DFT results

* gas-phase conversion of SiCl(OH)₃ to Si(OH)₄ via protonolysis by H₂O with release of HCl: PBE0-D3(BJ)//ωB97X-D3(BJ) reaction enthalpy at 298 K -10.2 kJ/mol
* second transition state in the aqueous oxidation of the Si-H bond of SiH2(OH)-H by HO2⁻, 3 further explicit waters, etchant at 1 mol/L, multistep oxidation; at this point: H-O forms, Si-H breaks, O-O breaks and H transfer: ωB97M-V/SMD//B3LYP-D4 Si-H Wiberg bond order (bond to the leaving group) 0.56, intrinsic atomic orbital charge on the central Si 1.13 e, intrinsic atomic orbital charge on the leaving H -0.19 e